First-principles data

We ran r2SCAN on MgHgS2 (R3m) and found that its percent change of axes for 1 percent of volume (a) is 0.33 and its percent change of axes for 1 percent of volume (c) is 0.35.